Simulation summary

Crystal; Space group; Method; Remark; Result; experiment
ScNbN2; No. 156; TASK; -; DOS near EF (about ±0.4 eV) 0.244 states/eV per atom; -
elemental iron; No. 225; r²SCAN; doubtful; "C11 92.21 GPa; C12 189.5 GPa; C44 67.18 GPa; maximum site-projected spin moment 2.877 μ_B"; Fe (γ (fcc)): ordered moment 0.7 μB (for Fe, precipitates in fcc copper, 1.5-4.6 K, neutron diffraction)